Calculated properties

- Pt3TeS2Se3 (P3m1, #156): BEEF-vdW (remark: doubtful) mean density of states in a window of roughly ±0.4 eV centred on E_F 0.262 states/eV per atom
- Ru2Rh9Pt (P4/mmm, #123), point defect V_Rh^{0} (site 3 of 4), 48-atom cell, μ_i = μ_i(pure element): PET-OMat-S (machine-learned potential) formation energy E_f 2.19 eV
- Rb2PdBr4Cl2 (I4/mmm), neutral Cl vacancy, 36-atom cell: LDA total magnetic moment per cell 0.983 μ_B, largest local spin magnetic moment μ_spin 0.411 μ_B
- TiPtSe4 (C2/m), sheet, 2 layers: HSE06+D3 cleaving energy 0.33 J/m²
- Ba2Zn2O2SeTe (P3m1): DD-RSH-CAM calculated largest energy gap near the Fermi level 2.595 eV, calculated energy gap between occupied and unoccupied states 2.595 eV
- CaV2O6 (C2/m), S substituting for O (site 1 of 3), 1 in 36: WC calculated largest energy gap near the Fermi level 2.045 eV, calculated energy gap between occupied and unoccupied states 2.045 eV
- CrRh8 (I4/mmm): r²SCAN volume per atom 13.5 Å³ per atom
- LiSbO2 (P4/nmm, #129): r²SCAN harmonic mean of the directional hole effective masses 0.566 m0
- Y3RhPd2In2Sn(010) surface (Amm2, #38), slab thickness = 6.6 Å: HSE12s calculated electronic band gap 0.00 eV
- Nb3Te5Se (Cm): r2SCAN+D3(BJ) mass per unit volume 7.007 g/cm^3, average nearest-neighbour interatomic distance 2.708 Å, cell length a 6.309 Å, lattice constant b 10.93 Å, lattice constant c 7.151 Å, conventional unit-cell parameter β 106.8 deg
- A15 V3Pd (Pm-3n, #223), point defect Zn_V, 4.17% Zn doping: MVS mean density of states in a window of roughly ±0.4 eV centred on E_F 1.141 states/eV per atom
- PdGeBi(100) surface (C2/m, #12), slab thickness = 8.8 Å: HSE06 mean density of states in a window of roughly ±0.2 eV centred on E_F 0.298 states/eV per atom
- Cs4Pd2Te3Se (Pm, #6): PBEsol harmonic mean of the directional hole effective masses 1.732 m0, modulus of rigidity (Hill average) 6.32 GPa, aggregate Young's modulus Y (VRH) 17.43 GPa, highest Γ-point phonon frequency of the simulation cell 211.4 cm⁻¹, Poisson's ratio (Voigt–Reuss–Hill average) 0.379, polycrystalline longitudinal sound velocity 2.386 km/s
- MgBe2P2(11-20) surface (P-3m1, #164), slab thickness = 10.9 Å: r²SCAN electron affinity (EA) 3.57 eV
- BaAg2HfSe4(001) surface (I222, #23), slab thickness = 8.5 Å: HSE06 average nearest-neighbour interatomic distance 2.632 Å, film thickness (nucleus to nucleus) 7.235 Å, minimum interatomic distance 2.506 Å
- Li4Mg4Bi3As (P-43m, #215): PBEsol volume per atom 23.9 Å³ per atom